Calculated properties

formula & symmetry & system & theory & result \\
\hline
WReS4 & - & 2D sheet & r²SCAN+SOC & IP 5.94 eV \\
monoclinic Pb$_2$SSe$_3$Ta$_2$ & Cm, no. 8 & - & r2SCAN & N(E) within ~0.4 eV of E$_F$ 0.350 states/eV per atom; mixing enthalpy with respect to P63/mmc TaPbSe$_2$ and P63/mmc TaPbS$_2$ 1.839 meV/atom \\